Computed values

Calculations on bis(ethylcyclopentadienyl)ruthenium adsorbed on a full inhibitor layer of (dimethylamino)trimethylsilane (bound by SiMe3(NMe2) → SiMe3(NMe2)*; 0.9 per nm²) on amorphous Al2O3 bearing 7.2 fluorine atoms per square nanometer (1.11 nm² of surface per supercell) with transition-state theory on rev-vdW-DF2//r2SCAN+rVV10 (remark: not checked against measurements; crowded by its periodic images; one patch of a glass that a learned potential made; the slab has a lower form; with estimated vibrations) yield an activation energy of non-dissociative desorption at 250 °C (Arrhenius) of 0.87 eV, a common logarithm of k_des in s⁻¹ for the molecularly adsorbed species leaving intact at 150 °C of 7.8, a common logarithm of k_des in s⁻¹ for the molecularly adsorbed species leaving intact at 250 °C of 9.8 and a common logarithm of k_des in s⁻¹ for the molecularly adsorbed species leaving intact at 350 °C of 11.2. With rev-vdW-DF2//r2SCAN+rVV10, we obtain for the reaction Ru(tmm)(CO)3 → Ru(tmm)(CO)2* + CO (Ru(tmm)(CO)3 = tricarbonyl(trimethylenemethane)ruthenium) at a full inhibitor layer of butanethiol (bound by BuSH + NH2* → C4H9S* + NH3; 3.4 per nm²) on 2×1 reconstruction of Si(100) with one NH2 and one H coadsorbed on each dimer and NH2 at the same end of every dimer in a row (1.18 nm² of surface per supercell) (remark: not checked against measurements) a ΔE_rxn (separated reactants → adsorbed products) of 1.78 eV and an overall reaction energy, separated reactants to separated products of 1.23 eV. Calculations on the reaction [C4H10O3Si]* + Ru(tmm)(CO)3 → [C4H10O3Si]Ru(tmm)(CO)2* + CO (Ru(tmm)(CO)3 = tricarbonyl(trimethylenemethane)ruthenium) at a full inhibitor layer of butyltrihydroxysilane (bound by Si(nBu)(OH)3 → SiC4H11O3* + ½ H2; 5.1 per nm²), less one molecule per cell, on bare Ru(0001) (1.57 nm² cell, gas at 10 Pa) with transition-state theory on optB88-vdW//r2SCAN+rVV10 (remark: not checked against measurements; the reference layer relaxed to a lower form; with estimated vibrations) yield a log10 of the forward rate constant from the adsorbed state (s⁻¹) at 250 °C of -10.3. With transition-state theory on r2SCAN+rVV10, we obtain for the reaction MoCl5 → MoCl4* + Cl* at a full inhibitor layer of (dimethylamino)trimethylsilane (bound by SiMe3(NMe2) + H* → SiC3H9* + C2H7N; 3.9 per nm²), less one molecule per cell, on a-Ta2O5 slab with 4.7 surface OH per nm² (1.27 nm² supercell, gas pressure 10 Pa) (remark: not checked against measurements; a higher saddle may lie on the way; a product has no bond to the surface, and might desorb; an unconfirmed saddle; one patch of a glass that a learned potential made; the slab has a lower form; with estimated vibrations) a log10 of the back-reaction rate constant in s⁻¹ at 400 °C of 3.5. Calculations on the reaction MoF6 → MoF5* + F* on monoclinic HfO2(001) (aminated, bridging NH2: 3.8 nm⁻², bridging OH: 3.8 nm⁻²) (1.06 nm² supercell, gas pressure 10 Pa) with transition-state theory on HSE06-D3(BJ)//r2SCAN+rVV10 (remark: r2SCAN+rVV10 missed its lab check on sticking probabilities; includes a surface proton's move; other bonds change too; the slab has a lower form) yield an activation energy for reaction out of the adsorbed state from the Arrhenius equation at 250 °C of 0.26 eV, a log10 of the forward rate constant from the adsorbed state (s⁻¹) at 250 °C of 10.2 and a log10 of forward reaction events per site per second at 250 °C, disregarding the reverse reaction of 4.2. Calculations on an inhibitor layer of pinacolborane (bound by HBpin → BC6H12O2* + ½ H2) on bare Mo(110) (1.54 nm² cell) with rev-vdW-DF2//r2SCAN+rVV10 (remark: r2SCAN+rVV10 missed its lab check on layers' densities and losses) yield an incremental reaction energy per molecule from 0 to 0.7 molecules per nm² of -1.33 eV. Calculations on the reaction MoCl5 → MoCl4* + Cl* at a full inhibitor layer of iodoethane (bound by EtI → C2H5* + I*; 1.7 per nm²), less one molecule per cell, on clean TiN(100) surface (1.78 nm² of surface per supercell) with r2SCAN+rVV10 (remark: not checked against measurements; an unconfirmed saddle; its electronic state is in doubt; the inhibitors move aside, over an unknown barrier) yield a ΔE‡ relative to the separated reactants of -5.14 eV, an activation energy from the adsorbed state of 1.07 eV and a ΔETS, inhibited minus uninhibited surface, each at its best site of 0.49 eV. Calculations on the reaction Hf(NMe2)4 → C8H23HfN4* + H* (by C-H scission; Hf(NMe2)4 = tetrakis(dimethylamido)hafnium) at a full inhibitor layer of butyltrihydroxysilane (bound by Si(nBu)(OH)3 → SiC4H11O3* + ½ H2; 5.4 per nm²) on bare tungsten(110) (1.48 nm² supercell, gas pressure 10 Pa) with transition-state theory on rev-vdW-DF2//r2SCAN+rVV10 (remark: not checked against measurements; from a constrained structure, not a true saddle; includes a rearrangement of the surface; other bonds change too; the final products' energy is unknown; the inhibitors move aside, over an unknown barrier; with estimated vibrations) yield a log₁₀ of the net reaction rate per surface site (s⁻¹) at 150 °C, side reactions ignored of -102.6, a log₁₀ of the net reaction rate per surface site (s⁻¹) at 250 °C, side reactions ignored of -84.3 and a log₁₀ of the net reaction rate per surface site (s⁻¹) at 350 °C, side reactions ignored of -71.8. With r2SCAN+rVV10, we obtain for the reaction Ru(acac)3 → Ru(acac)2* + acac* (Ru(acac)3 = tris(acetylacetonato)ruthenium) on bare cubic TaN(100), distorted (1.54 nm² of surface per supercell) (remark: not checked against measurements; a structure isn't fully relaxed; its electronic state is in doubt; the ideal slab's distortion is peculiar to this cell) an energy change from isolated reactants to adsorbed products, surface annealed of -8.73 eV. Calculations on the reaction O-[C4H12NSi]* + Hf(NMe2)4 → O-Hf(NMe2)3* + [C4H12NSi]NMe2 (Hf(NMe2)4 = tetrakis(dimethylamido)hafnium) at a full inhibitor layer of bis(dimethylamino)dimethylsilane (bound by SiMe2(NMe2)2 + H* → SiC4H12N* + C2H7N; 2.8 per nm²) on wz-CoO(0001) with 5.7 bridging OH nm⁻², as a model of the native oxide on cobalt (1.40 nm² supercell, gas pressure 10 Pa) with transition-state theory on optB88-vdW//r2SCAN+rVV10 (remark: not checked against measurements; from a constrained structure, not a true saddle; other bonds change too; the final products' energy is unknown; this method nearly closes the oxide's gap; with estimated vibrations) yield a log₁₀ of the net reaction rate per surface site (s⁻¹) at 150 °C, side reactions ignored of -51.8, a log₁₀ of the net reaction rate per surface site (s⁻¹) at 250 °C, side reactions ignored of -43.0 and a log₁₀ of the net reaction rate per surface site (s⁻¹) at 350 °C, side reactions ignored of -36.9. With transition-state theory on optB88-vdW//r2SCAN+rVV10, we obtain for the reaction O-H* + MoCl5 → O-MoCl4* + HCl at a full inhibitor layer of trimethoxy(propyl)silane (bound by Si(nPr)(OMe)3 + H* → SiC5H13O2* + CH4O; 2.3 per nm²), less one molecule per cell, on hydroxylated monoclinic ZrO2(-111) with 4.5 bridging OH nm⁻² (1.33 nm² supercell, gas pressure 10 Pa) (remark: not checked against measurements; other bonds change too; with estimated vibrations) a log₁₀ of the net reaction rate per surface site (s⁻¹) at 250 °C, side reactions ignored of 4.1, a log₁₀ of the net reaction rate per surface site (s⁻¹) at 400 °C, side reactions ignored of 4.1 and a log₁₀ of the net reaction rate per surface site (s⁻¹) at 550 °C, side reactions ignored of 4.0. With transition-state theory on ωB97M-V//r2SCAN+rVV10, we obtain for tetrakis(ethylmethylamido)hafnium adsorbed on β-Si3N4(0001) (surface coverage per nm²: 6.0 Cl, 6.0 NH) (1.50 nm² of surface per supercell) (remark: not checked against measurements) a common logarithm of k_des in s⁻¹ for the molecularly adsorbed species leaving intact at 150 °C of 10.7 and a common logarithm of k_des in s⁻¹ for the molecularly adsorbed species leaving intact at 250 °C of 12.2. With transition-state theory on HSE06-D3(BJ)//r2SCAN+rVV10, we obtain for the reaction Ru(tmm)(CO)3 → Ru(tmm)(CO)2* + CO (Ru(tmm)(CO)3 = tricarbonyl(trimethylenemethane)ruthenium) at a full inhibitor layer of pyridine (bound by pyridine → C5H4N* + H*; 2.0 per nm²) on OH-terminated a-MoO3 (4.1 OH/nm²) as a model for molybdenum native oxide (1.46 nm² supercell, gas pressure 10 Pa) (remark: not checked against measurements; its electronic state is in doubt; one patch of a glass that a learned potential made; with estimated vibrations) a log10 of the back-reaction rate constant in s⁻¹ at 250 °C of 9.0, an Ea for desorption of the gaseous product (Arrhenius, 250 °C) of 0.27 eV, a log10 of the first-order rate constant for desorption of the gaseous product in s⁻¹ at 250 °C of 11.6 and a log10 of the reactive uptake coefficient at 250 °C of -13.1. Calculations on the reaction Ru(EtCp)2 → Ru(EtCp)* + EtCp* (Ru(EtCp)2 = bis(ethylcyclopentadienyl)ruthenium) on bare Ir(111) (1.02 nm² cell) with optB88-vdW//r2SCAN+rVV10 (remark: r2SCAN+rVV10 missed its lab check on barriers; a higher saddle may lie on the way; crowded by its periodic images; the adsorbed molecule has a nearly broken bond) yield an activation energy from the adsorbed state of 0.53 eV. With transition-state theory on r2SCAN+rVV10, we obtain for the reaction [C4H12NSi]* + Mo(MeCp)(CO)2(NO) → [C4H12NSi]Mo(MeCp)(CO)(NO)* + CO (Mo(MeCp)(CO)2(NO) = dicarbonyl(methylcyclopentadienyl)(nitrosyl)molybdenum) at a full inhibitor layer of bis(dimethylamino)dimethylsilane (bound by SiMe2(NMe2)2 + H* → SiC4H12N* + C2H7N; 2.1 per nm²) on a-SiO2 slab with 4.1 surface OH per nm² (1.45 nm² supercell, gas pressure 10 Pa) (remark: not checked against measurements; an unconfirmed saddle; one patch of a glass that a learned potential made; the slab has a lower form; with estimated vibrations) a log10 of the forward prefactor in s⁻¹ at 250 °C, with the adsorbed state as the initial state of 12.8 and a log10 of the forward rate constant from the adsorbed state (s⁻¹) at 250 °C of -5.0. Calculations on the reaction MoCl5 → MoCl4* + Cl* at a full inhibitor layer of aniline (bound by aniline + OH* → C6H6N* + H2O; 3.3 per nm²) on OH-terminated hexagonal La2O3(0001) at a coverage of 10.0 OH nm⁻² (1.20 nm² supercell, gas pressure 10 Pa) with transition-state theory on optB88-vdW//r2SCAN+rVV10 (remark: not checked against measurements; a higher saddle may lie on the way; a surface atom is drawn up, over an unknown barrier; an unconfirmed saddle; other bonds change too; the adsorbed precursor is ionized, so this holds only at about one per cell; the inhibitors move aside, over an unknown barrier; the product can fall back, so it assumes a further step that takes 1 s; the slab has a lower form; the surface has many forms, and lower ones may exist; with estimated vibrations) yield a log₁₀ of the net reaction rate per surface site (s⁻¹) at 250 °C, side reactions ignored of -6.8, a log₁₀ of the net reaction rate per surface site (s⁻¹) at 400 °C, side reactions ignored of -8.4 and a log₁₀ of the net reaction rate per surface site (s⁻¹) at 550 °C, side reactions ignored of -9.3. Calculations on the reaction Si-H* + Si3H8 → Si-SiH(SiH3)2* + H2 on hydrogen-passivated Si0.5Ge0.5(100)-(2×1) surface with a single H on every dimer atom (1.22 nm² of surface per supercell) with ωB97M-V//r2SCAN+rVV10 (remark: not checked against measurements; one random arrangement of the alloy) yield a ΔE_rxn (separated reactants → adsorbed products) of -0.58 eV, an overall reaction energy, separated reactants to separated products of -0.48 eV and an energy required to desorb the gaseous product of 0.10 eV. With optB88-vdW//r2SCAN+rVV10, we obtain for the reaction C2H5O* + H2 → EtOH + H* at a full inhibitor layer of ethanol (bound by EtOH → C2H5O* + H*; 5.1 per nm²) on bare C54-TiSi2(001) (1.57 nm² cell) (remark: r2SCAN+rVV10 missed its lab check on layers' densities and losses; other bonds change too; the reference surface relaxed to a lower form; the slab has a lower form; the surface rearranged as it relaxed) a ΔE_rxn (separated reactants → adsorbed products) of 0.50 eV, an overall reaction energy, separated reactants to separated products of 1.69 eV and an energy required to desorb the gaseous product of 1.19 eV. Calculations on the reaction [C4H7O]* + MoO2Cl2 → Cl* + [C4H7O]MoO2Cl* at a full inhibitor layer of butanal (bound by butanal → C4H7O* + ½ H2; 5.4 per nm²), less one molecule per cell, on bare platinum(111) (1.67 nm² of surface per supercell) with optB88-vdW//r2SCAN+rVV10 (remark: not checked against measurements; the reference layer relaxed to a lower form) yield a ΔE_rxn (separated reactants → adsorbed products) of 0.13 eV. With transition-state theory on r2SCAN+rVV10, we obtain for the reaction C3H7O* + H2 → iPrOH + H* at a full inhibitor layer of isopropanol (bound by iPrOH → C3H7O* + ½ H2; 3.4 per nm²) on bare copper(111) (1.48 nm² supercell, gas pressure 10 Pa) (remark: this method missed its lab check on layers' densities and losses) a log10 of the first-order rate constant for desorption of the gaseous product in s⁻¹ at 250 °C of 10.9 and a log10 of the reactive uptake coefficient at 250 °C of -7.0. Calculations on the reaction C2H3O2* + H2 → AcOH + H* at a full inhibitor layer of acetic acid (bound by AcOH + OH* → C2H3O2* + H2O; 3.4 per nm²) on amorphous WO3, OH coverage 4.1 nm⁻² (native WOx model) (1.46 nm² supercell, gas pressure 10 Pa) with transition-state theory on optB88-vdW//r2SCAN+rVV10 (remark: r2SCAN+rVV10 missed its lab check on layers' densities and losses; from a constrained structure, not a true saddle; one patch of a glass that a learned potential made; the reference surface relaxed to a lower form; with estimated vibrations) yield an activation energy for reaction out of the adsorbed state from the Arrhenius equation at 250 °C of 1.16 eV, a log10 of the forward rate constant from the adsorbed state (s⁻¹) at 250 °C of 0.5 and a log10 of the reactive uptake coefficient at 250 °C of -11.6. With transition-state theory on HSE06-D3(BJ)//r2SCAN+rVV10, we obtain for the reaction O-[C6H11]* + Ru(EtCp)2 → O-Ru(EtCp)* + [C6H11]EtCp (Ru(EtCp)2 = bis(ethylcyclopentadienyl)ruthenium) at a full inhibitor layer of 3-hexyne (bound by hexyne + H* → C6H11*; 2.8 per nm²), less one molecule per cell, on Cu2O(100) with 5.6×10¹⁴ cm⁻² bridging OH (copper native oxide model) (1.43 nm² supercell, gas pressure 10 Pa) (remark: not checked against measurements; from a constrained structure, not a true saddle; with estimated vibrations) a log10 of the forward rate constant from the adsorbed state (s⁻¹) at 250 °C of -30.7. With rev-vdW-DF2//r2SCAN+rVV10, we obtain for the reaction RuCpEt(CO)2 → RuC7H5O2* + C2H5* (RuCpEt(CO)2 = dicarbonyl(cyclopentadienyl)(ethyl)ruthenium) on non-crystalline RuO2 skin on Ru(0001) carrying 3.8 OH groups per nm² (native oxide of ruthenium, modelled) (1.57 nm² of surface per supercell) (remark: not checked against measurements; its electronic state is in doubt; one patch of a glass that a learned potential made) an energy change from isolated reactants to adsorbed products, surface annealed of -1.51 eV. Calculations on the reaction [C4H9O3P]H* + MoO2Cl2 → [C4H9O3P]MoOCl2(OH)* at a full inhibitor layer of butylphosphonic acid (bound by BuPO3H2 → PC4H10O3* + ½ H2; 5.4 per nm²), less one molecule per cell, on bare cobalt(0001) (1.47 nm² of surface per supercell) with rev-vdW-DF2//r2SCAN+rVV10 (remark: not checked against measurements) yield a ΔE_rxn (separated reactants → adsorbed products) of -0.90 eV.